DFT results

formula & case & theory & remark & mean energy of the lowest majority-spin Ti d level in the conduction band (above the valence band edge) [eV] & bottom of the lowest majority-spin Ti d level in the conduction band (above the valence band edge) [eV] & top of the lowest majority-spin Ti d level in the conduction band (above the valence band edge) [eV] & occupation of the lowest conduction-band Ti d level in the majority spin channel [%] & share on Ti of the lowest majority-spin Ti d level in the conduction band [%] \\
\hline
InGaZnO4 (R3m) with Ti on 25% of the Ga sites (3.1×10²¹ cm⁻³) & crystal with Ga and Zn in separate layers, periodic array of neutral dopants, at the undoped r2SCAN lattice, no spin-orbit coupling & TASK on r2SCAN geometries & not checked against measurements; dopant states pin the Fermi level, so the carrier count is an estimate & 4.14 & 4.04 & 4.21 & 29 & 84 \\